{"compound": "Fe13Ge2", "space_group": "P-1", "system": "(212) surface", "method": "GGA-PBEsol", "surface formation energy [J/m2]": 2.48}
{"compound": "Ir₃Si₂", "space_group": "P3̄m1", "method": "r2SCAN with the coupling to phonons", "γ (r2SCAN) [mJ/(mol K²)]": 2.67}
{"compound": "Mg₂Mn₃O₈", "space_group": "P6₃mc", "method": "PBEsol+DMFT at 600 K, paramagnetic", "largest single-axis instantaneous local moment from dynamical mean-field theory [μB]": 3.15, "largest screened local moment along one axis from paramagnetic DMFT [μB]": 2.96, "PM-phase electronic gap within DMFT [eV]": 1.96}
{"compound": "Ba2Sb2O7", "space_group": "Imma", "system": "(110) surface", "method": "r2SCAN+rVV10", "surface formation energy [J/m2]": 1.05}
{"compound": "TaAsTe", "space_group": "Immm", "system": "(011) surface", "method": "r2SCAN+rVV10", "WF [eV]": 4.95}
{"compound": "PbSnS₂(010) surface", "space_group": "Pmc2₁", "method": "r2SCAN+rVV10", "surface formation energy [J/m2]": 0.44}
{"compound": "ScV2O4", "space_group": "I41/amd", "method": "r2SCAN+U", "maximum local moment m_max [μB]": 1.85, "saturation magnetisation μ_0M_s [T]": 0.00, "abs((N_↑ − N_↓)/(N_↑ + N_↓)) at E_F [%]": 0.00, "energy gain of the FM state over the most stable alternative spin configuration [meV per magnetic atom]": -87}
{"compound": "HfGe", "space_group": "Pnma", "method": "the RPA on formation and cohesion (on r2SCAN's orbitals)", "cohesive energy E_coh from ACFDT-RPA [eV per atom]": 5.74, "compound formation energy from RPA total energies [eV per atom]": -0.64}